{"formula": "C54 TiGe₂(1 1 0) surface", "case": "4.3 Å thick layer", "xc": "hybrid DFT (HSE06)", "remark": "doubtful: it includes the strain energy of another functional's geometry", "surface energy [J/m2]": 1.5}
{"formula": "HfTaGaC(10-10) surface", "sg": "P-3m1, No. 164", "case": "13.7 Å thick layer", "xc": "DFT (r2SCAN)", "surface energy [J/m2]": 2.8}
{"formula": "MgIn2Po4", "sg": "I-42m", "case": "(101) surface, 17.1 Å film", "xc": "HISS", "remark": "doubtful: it includes the strain energy of another functional's geometry", "surface energy [J/m2]": 0.3}
{"formula": "Pd₂Se₃(0 1 0) surface", "sg": "Pbcn, No. 60", "case": "6.5 Å thick layer", "xc": "PET-OMAD-S (machine-learned potential)", "surface energy [J/m2]": 0.7}
{"formula": "LaAg₂Sn₂(1 0 0) surface", "sg": "I4/mmm, No. 139", "case": "6.8 Å thick layer", "xc": "DFT (r2SCAN)", "surface energy [J/m2]": 1.1}
{"formula": "CrCo(0 0 1) surface", "sg": "Pmma, No. 51", "case": "12.9 Å thick layer", "xc": "DFT (PBEsol)", "surface energy [J/m2]": 3.4}
{"formula": "ordered YGa₀.₂Al₀.₈(1 1 0) surface", "sg": "P4/mmm, No. 123", "case": "7.5 Å thick layer", "xc": "DFT (PBEsol)", "surface energy [J/m2]": 1.3}
{"formula": "RuAl12", "sg": "Im-3", "case": "(001) surface, 11.2 Å film", "xc": "DFT (r2SCAN)", "surface energy [J/m2]": 1.2}
{"formula": "Hf₂GaC(11-20) surface", "sg": "R-3m, No. 166", "case": "9.8 Å thick layer", "xc": "DFT (PBEsol)", "surface energy [J/m2]": 2.6}
{"formula": "BaCaZnAs₂(1 1 0) surface", "sg": "Cmc2₁, No. 36", "case": "16.7 Å thick layer", "xc": "HSEsol", "remark": "doubtful: it includes the strain energy of another functional's geometry", "surface energy [J/m2]": 0.9}
{"formula": "SrPdP(11-20) surface", "sg": "P-6m2, No. 187", "case": "10.2 Å thick layer", "xc": "hybrid DFT (HSE06)", "remark": "doubtful: it includes the strain energy of another functional's geometry", "surface energy [J/m2]": 1.0}
{"formula": "PdNi₃(1 1 0) surface", "sg": "P4/mmm, No. 123", "case": "3.6 Å thick layer", "xc": "MEAM (force field)", "surface energy [J/m2]": 1.8}
{"formula": "MgCN₂(11-20) surface", "sg": "R-3m, No. 166", "case": "6.5 Å thick layer", "xc": "DFT (PBEsol)", "surface energy [J/m2]": 0.7}
{"formula": "Mg₃PdZn(1 1 0) surface", "sg": "C2/m, No. 12", "case": "8.7 Å thick layer", "xc": "hybrid DFT (HSE06)", "remark": "doubtful: it includes the strain energy of another functional's geometry", "surface energy [J/m2]": 0.9}
{"formula": "BaCa₂Br₆(11-20) surface", "sg": "P-31m, No. 162", "case": "11.0 Å thick layer", "xc": "hybrid DFT (HSE06)", "surface energy [J/m2]": 0.2}
{"formula": "Cr₃Fe₃GeAs₂(10-10) surface", "sg": "P-62m, No. 189", "case": "15.3 Å thick layer", "xc": "HISS", "remark": "doubtful: it includes the strain energy of another functional's geometry", "surface energy [J/m2]": 0.0}
{"formula": "Sr2PdAuIn4", "sg": "Amm2", "case": "(010) surface, 11.4 Å film", "xc": "r2SCAN+SOC", "remark": "doubtful: it includes the strain energy of another functional's geometry", "surface energy [J/m2]": 0.9}
{"formula": "ordered In₀.₅Ga₀.₅P₀.₅Sb₀.₅(1 0 0) surface", "sg": "Pmm2, No. 25", "case": "18.9 Å thick layer", "xc": "rev-vdW-DF2", "remark": "doubtful: it includes the strain energy of another functional's geometry", "surface energy [J/m2]": 0.4}
{"formula": "Sr₂GeO₄(0 1 0) surface", "sg": "Fddd, No. 70", "case": "13.0 Å thick layer", "xc": "optB86b-vdW", "remark": "doubtful: it includes the strain energy of another functional's geometry", "surface energy [J/m2]": 1.2}
{"formula": "RhPtCu2", "sg": "R3m", "case": "(11-20) surface, 5.3 Å film", "xc": "SOGGA", "remark": "doubtful: it includes the strain energy of another functional's geometry", "surface energy [J/m2]": 2.4}
{"formula": "CsTlTe(11-20) surface", "sg": "P3m1, No. 156", "case": "14.9 Å thick layer", "xc": "DFT (r2SCAN)", "surface energy [J/m2]": 0.1}
{"formula": "Cs₂PtF₆(11-20) surface", "sg": "P-3m1, No. 164", "case": "9.3 Å thick layer", "xc": "TM", "remark": "doubtful: it includes the strain energy of another functional's geometry", "surface energy [J/m2]": 0.4}
{"formula": "Ba₂V₂O₇(1 1 0) surface", "sg": "C2/m, No. 12", "case": "6.2 Å thick layer", "xc": "DFT (PBEsol)", "remark": "doubtful: the cells may differ in a second way, such as a distortion that only some of them made, so their differences needn't come from the stated change", "surface energy [J/m2]": 0.5}
{"formula": "SrCaAu2Sn2", "sg": "P-3m1", "case": "(11-20) surface, 4.8 Å film", "xc": "PET-OMat-S (machine-learned potential)", "surface energy [J/m2]": 0.6}